crystal & system & method & remark & result \\
\hline
a free-standing (001) film of 4 cation layers cut from tetragonal (P42/nmc) ZrO2 & indexed on a 3.6 × 3.6 × 5.2 Å cell, bare & r²SCAN+rVV10 & not checked against measurements; the k-mesh can miss a band edge & mean ionization potential (IP) of the top and bottom surfaces 7.59 eV; mean of the top- and bottom-surface EAs 3.66 eV; calculated energy band gap (counting any surface states) 3.94 eV \\
freestanding (101)-oriented tetragonal Hf₀.₅Zr₀.₅O₂ (P42/nmc) thin film with a thickness of 6 cation layers & 3.6 x 3.6 x 5.2 Å reference cell for hkl, interleaved Hf and Zr planes, top and bottom surfaces each with 2 H₂O adsorbed per 45 Å² cell & r²SCAN+rVV10 & the same calculation in HSE06 missed its lab check; sensitive to the arrangement of H; the k-mesh can miss a band edge & ionisation potential from the bulk valence band maximum at the higher-vacuum-level face 7.17 eV; bulk-referenced ionization potential on the side with the lower vacuum level 7.01 eV \\
substrate-free HfO₂ film 6 cation layers thick, cut parallel to the (010) plane of the monoclinic P21/c crystal & pristine surfaces, ε_biaxial = +3% & r²SCAN+rVV10 & the same calculation in HSE06 missed its lab check; the k-mesh can miss a band edge & mean bulk-based ionization potential (IP) of the top and bottom surfaces 8.25 eV \\